First-principles data

rhombohedral InBP2 (R3m, no. 160) was studied in LAK, where its volume equals 18.9 Å³/atom.